PBEsol run on ZrAl5C4 (space group P3m1, #156) finished: DOS near EF (about ±0.2 eV) = 0.317 states/eV per atom
PET-OMat-S (machine-learned potential) run on Na3LaCl6 (space group R3, #146) finished: formation enthalpy = -2.21 eV per atom
LDA run on Ta2W6NbCo (space group Amm2, #38) (remark: doubtful: it includes the strain energy of another functional's geometry) finished: formation enthalpy = 0.04 eV per atom
LDA run on MoNi3 (space group P63/mmc, #194) (remark: doubtful: it includes the strain energy of another functional's geometry) finished: formation enthalpy = -0.07 eV per atom
HSE06 run on Hf2TaS2Se4 (space group P3m1, #156), uniaxially strained by +0.8% along [0001] finished: DOS near EF (about ±0.2 eV) = 0.210 states/eV per atom
r²SCAN+D3(BJ) run on Hf5Se9Te (space group P3m1, #156), (0001) plane strained biaxially by +2% finished: unit-cell parameter a = 3.838 angstrom, c lattice constant = 31.04 angstrom, density = 7.260 g cm⁻³, ⟨dNN⟩ = 2.692 angstrom, minimum first-shell distance around Hf = 2.656 angstrom, longest Hf–X distance (X = first-shell neighbor) = 2.877 angstrom
r²SCAN50+SOC run on Ba3Sr3Zn2CdGe3 (space group Imm2) finished: cell volume per atom = 31.8 Å3/atom
LDA run on BaCa3O4 (space group Cmmm), at 1.5 GPa finished: cell volume per atom = 14.8 Å3/atom
PBEsol+SOC run on CuFeBi (space group P4/nmm, #129) finished: magnetic moment = 0.81 μB per atom
LDA run on Na2TeF6 (space group P-31m, #162), P-31m-type order, 33% pairs of dissimilar atoms (remark: doubtful) finished: hole conductivity effective mass (directional harmonic mean) = 2.942 m_0
rVV10 run on NbS2H (space group R3m, #160) finished: elastic modulus C13 = 12.54 GPa, elastic modulus C33 = 50.83 GPa, elastic modulus C44 = 12.39 GPa, Poisson's ratio νH in the Hill approximation = 0.257
PBEsol run on BaRa2Ga3Si3H3 (space group R3, #146) finished: formation enthalpy = -0.42 eV per atom
HSE06 run on C10HgMn2O10 (space group P-1, #2), (010) plane strained biaxially by +4.5% finished: theoretical Eg = 3.68 eV
MACE-MPA-0+D3(BJ) (machine-learned potential) run on SrWO4 (space group P2/c, #13), uniaxially strained by +3% along [001] finished: cell volume per atom = 14.4 Å3/atom
PBEsol run on TaNb2W3Al2 (space group C2, #5) finished: formation enthalpy = -0.12 eV per atom
r2SCAN run on AuInSn (space group P4mm), at 4 GPa finished: density = 10.88 g cm⁻³, ⟨dNN⟩ = 3.008 angstrom
HSE06 run on NaPbLaBr6 (space group P3, #143) finished: cell volume per atom = 29.3 Å3/atom
HSE12s run on WCuAl (space group Imma, #74) finished: theoretical Eg = 0.00 eV
MS-PBEl run on Hf3TiO8 (space group I-42m) finished: theoretical Eg = 3.72 eV
r²SCAN+rVV10 run on Ga5PAs3Sb (space group Imm2, #44) finished: cell volume per atom = 23.1 Å3/atom
HSE03 run on YCo2NiGa4 (space group R-3m, #166) finished: theoretical Eg = 0.00 eV
r2SCAN run on AsOF (space group Cc, #9), (100) plane strained biaxially by +3% finished: hole conductivity effective mass (directional harmonic mean) = 1.699 m_0
PBEsol run on Sr2GeO4 (space group Fddd, #70), uniaxially strained by -0.8% along [100] finished: cell volume per atom = 15.8 Å3/atom
r2SCAN run on Y5TiZn6 (space group Immm, #71) finished: Debye temperature from elastic constants = 309.7 K